{"compound": "CaIr2Sn2", "space_group": "Cmme", "system": "zirconium-on-calcium substitution (Zr_Ca), substituted fraction x = 1/6", "method": "HSE06 hybrid DFT", "density of electronic states g(E) within roughly 0.4 eV on either side of the Fermi level [states/eV per atom]": 0.330}
{"compound": "RuCoAl2", "space_group": "Pmm2", "method": "DFT (PBEsol)", "density of electronic states g(E) within roughly 0.4 eV on either side of the Fermi level [states/eV per atom]": 0.629}
{"compound": "LaNi6Si4", "space_group": "P-6m2", "system": "indium-on-silicon substitution (In_Si) (9-fold site), substituted fraction x = 1/12", "method": "r2SCAN meta-GGA", "density of electronic states g(E) within roughly 0.4 eV on either side of the Fermi level [states/eV per atom]": 0.541}
{"compound": "Ga2SbS4", "space_group": "I4/m", "method": "mTASK", "remark": "doubtful: the average over energy may be far from the value at the Fermi level itself, and can even change the other way", "density of electronic states g(E) within roughly 0.4 eV on either side of the Fermi level [states/eV per atom]": 0.382}
{"compound": "La2PdAgSb4", "space_group": "P-4m2", "method": "r2SCAN meta-GGA", "density of electronic states g(E) within roughly 0.4 eV on either side of the Fermi level [states/eV per atom]": 0.523}
{"compound": "Sc4AsP2Se", "space_group": "P4/mmm", "method": "HSEsol", "density of electronic states g(E) within roughly 0.4 eV on either side of the Fermi level [states/eV per atom]": 0.178, "Voigt–Reuss–Hill shear modulus [GPa]": 72.56, "Young's modulus (Voigt–Reuss–Hill average) [GPa]": 177.0, "energy of mixing ΔE_mix (reference states: Sc4As3Se and Sc4P3Se, both in space group Pm-3m) [meV/atom]": 6.093, "Poisson's ratio from the Hill-averaged bulk and shear moduli": 0.220, "speed of sound (longitudinal, polycrystalline) [km/s]": 6.817}
{"compound": "ScZnVO4", "space_group": "Imma", "system": "fluorine-on-oxygen substitution (F_O) (next to 2 Sc, 1 V and 1 Zn), substituted fraction x = 1/16", "method": "r2SCAN meta-GGA", "remark": "doubtful: the cells may differ in a second way, such as a distortion that only some of them made, so their differences needn't come from the stated change", "density of electronic states g(E) within roughly 0.4 eV on either side of the Fermi level [states/eV per atom]": 0.192}
{"compound": "V2RhPt5", "space_group": "Pbam", "method": "r2SCAN meta-GGA", "remark": "doubtful", "density of electronic states g(E) within roughly 0.4 eV on either side of the Fermi level [states/eV per atom]": 0.918, "spin polarization near the Fermi level [%]": 55.45, "maximum local spin moment [μB]": 1.637}
{"compound": "Y2Co17", "space_group": "R-3m", "system": "palladium-on-cobalt substitution (Pd_Co) (14-fold site), substituted fraction x = 1/34", "method": "DFT (PBEsol)", "density of electronic states g(E) within roughly 0.4 eV on either side of the Fermi level [states/eV per atom]": 1.148, "spin polarization near the Fermi level [%]": -63.69, "total magnetization of the cell [μB]": 49.12, "maximum local spin moment [μB]": 1.690}
{"compound": "Ca2MnIr4P3", "space_group": "P-4m2", "system": "Cu substituting for Ir (site 2 of 3), 25% Cu", "method": "DFT-LDA", "remark": "not the ground state", "density of electronic states g(E) within roughly 0.4 eV on either side of the Fermi level [states/eV per atom]": 0.575, "spin polarization near the Fermi level [%]": 5.81, "total magnetization of the cell [μB]": 1.39, "maximum local spin moment [μB]": 1.694}
{"compound": "CaYIr4", "space_group": "F-43m", "system": "neutral hydrogen in an interstitial position (H_i), supercell of 24 atoms", "method": "DFT-LDA", "density of electronic states g(E) within roughly 0.4 eV on either side of the Fermi level [states/eV per atom]": 0.758}
{"compound": "Mg3VRh4", "space_group": "P4/mmm", "system": "neutral vanadium vacancy (Vac_V), supercell of 32 atoms", "method": "N12", "density of electronic states g(E) within roughly 0.4 eV on either side of the Fermi level [states/eV per atom]": 0.649, "total magnetization of the cell [μB]": 0.000, "maximum local spin moment [μB]": 0.000}
{"compound": "Ba3Sr3AgZn2", "space_group": "P31m", "system": "neutral boron in an interstitial position (B_i), supercell of 27 atoms", "method": "HSE06 hybrid DFT", "density of electronic states g(E) within roughly 0.4 eV on either side of the Fermi level [states/eV per atom]": 0.906}
{"compound": "Au4In3Sb", "space_group": "I4/mmm", "system": "silver-on-indium substitution (Ag_In) (site 1 of 2), substituted fraction x = 1/12", "method": "r2SCAN meta-GGA", "remark": "doubtful", "density of electronic states g(E) within roughly 0.4 eV on either side of the Fermi level [states/eV per atom]": 0.315}
{"compound": "Ti4Si2CN", "space_group": "P-3m1", "system": "neutral Ti vacancy (next to 3 N), 32-atom cell", "method": "DFT (PBEsol)", "density of electronic states g(E) within roughly 0.4 eV on either side of the Fermi level [states/eV per atom]": 0.387}
{"compound": "Ta3Mo3Al2C4", "space_group": "P-3m1", "system": "neutral tantalum vacancy (V_Ta) (3-fold site), supercell of 48 atoms", "method": "r2SCAN+SOC", "remark": "doubtful: the cells may differ in a second way, such as a distortion that only some of them made, so their differences needn't come from the stated change", "density of electronic states g(E) within roughly 0.4 eV on either side of the Fermi level [states/eV per atom]": 0.417}
{"compound": "TaW3S5Se3", "space_group": "P1", "system": "neutral antisite selenium on the sulfur sublattice (Se_S) (site 2 of 5), supercell of 24 atoms", "method": "r2SCAN+D3(BJ)", "density of electronic states g(E) within roughly 0.4 eV on either side of the Fermi level [states/eV per atom]": 0.203}
{"compound": "PbCd4SeTe4", "space_group": "Fmmm", "method": "r2SCAN meta-GGA", "density of electronic states g(E) within roughly 0.4 eV on either side of the Fermi level [states/eV per atom]": 0.313}
{"compound": "LaNiO3", "space_group": "R-3c", "system": "V substituting for Ni, 12.5% V", "method": "r2SCAN+rVV10", "remark": "doubtful", "density of electronic states g(E) within roughly 0.4 eV on either side of the Fermi level [states/eV per atom]": 0.108}
{"compound": "TiNb7", "space_group": "I4/mmm", "system": "tantalum-on-niobium substitution (Ta_Nb) (site 2 of 3), substituted fraction x = 1/28", "method": "r2SCAN meta-GGA", "density of electronic states g(E) within roughly 0.4 eV on either side of the Fermi level [states/eV per atom]": 1.461}
{"compound": "Sr4CaZn", "space_group": "P4/mmm", "method": "rev-vdW-DF2", "density of electronic states g(E) within roughly 0.4 eV on either side of the Fermi level [states/eV per atom]": 1.165}
{"compound": "HfRhPtZn", "space_group": "I-4m2", "system": "gallium-on-platinum substitution (Ga_Pt), substituted fraction x = 1/8", "method": "HSE06 hybrid DFT", "density of electronic states g(E) within roughly 0.4 eV on either side of the Fermi level [states/eV per atom]": 0.302}
{"compound": "RuIr6Ga", "space_group": "P4/mmm", "method": "rev-vdW-DF2", "density of electronic states g(E) within roughly 0.4 eV on either side of the Fermi level [states/eV per atom]": 0.713}
{"compound": "La2ScPd4Sb3", "space_group": "C222", "system": "potassium-on-lanthanum substitution (K_La), substituted fraction x = 1/6", "method": "DFT (PBEsol)", "density of electronic states g(E) within roughly 0.4 eV on either side of the Fermi level [states/eV per atom]": 0.538}
{"compound": "Ti2Ru3IrAl2", "space_group": "P4/mmm", "system": "neutral antisite ruthenium on the titanium sublattice (Ru_Ti), supercell of 32 atoms", "method": "HSE06 hybrid DFT", "density of electronic states g(E) within roughly 0.4 eV on either side of the Fermi level [states/eV per atom]": 0.266}
{"compound": "ordered Sn0.25Ge0.75", "space_group": "R3m", "system": "neutral antisite tin on the germanium sublattice (Sn_Ge) (site 6 of 6), supercell of 32 atoms", "method": "DFT (PBEsol)", "density of electronic states g(E) within roughly 0.4 eV on either side of the Fermi level [states/eV per atom]": 0.098}
{"compound": "PdSe", "space_group": "P42/m", "system": "Zr substituting for Pd (site 2 of 3), 1 in 16", "method": "r2SCAN meta-GGA", "density of electronic states g(E) within roughly 0.4 eV on either side of the Fermi level [states/eV per atom]": 0.246}
{"compound": "Ti6CuGa2", "space_group": "P-62m", "system": "Hf substituting for Ti (12-fold site), 1 in 18", "method": "r2SCAN+SOC", "density of electronic states g(E) within roughly 0.4 eV on either side of the Fermi level [states/eV per atom]": 1.038}
{"compound": "Ca2Ru2O7", "space_group": "Imma", "system": "neutral native calcium interstitial (Ca_i), supercell of 44 atoms", "method": "r2SCAN meta-GGA", "remark": "doubtful", "density of electronic states g(E) within roughly 0.4 eV on either side of the Fermi level [states/eV per atom]": 0.188, "spin polarization near the Fermi level [%]": -42.87, "total magnetization of the cell [μB]": 12.38, "maximum local spin moment [μB]": 1.698}
{"compound": "TaW3S2Se6", "space_group": "P-6m2", "method": "HSE06+D3(BJ)", "density of electronic states g(E) within roughly 0.4 eV on either side of the Fermi level [states/eV per atom]": 0.142}
{"compound": "Zr4Ti2NbN7", "space_group": "R-3m", "method": "DFT (PBEsol)", "density of electronic states g(E) within roughly 0.4 eV on either side of the Fermi level [states/eV per atom]": 0.381}
{"compound": "L12 TiPd3", "system": "manganese-on-titanium substitution (Mn_Ti), substituted fraction x = 1/8", "method": "DFT (PBEsol)", "density of electronic states g(E) within roughly 0.4 eV on either side of the Fermi level [states/eV per atom]": 0.343, "spin polarization near the Fermi level [%]": 5.63, "total magnetization of the cell [μB]": 4.589, "maximum local spin moment [μB]": 4.096}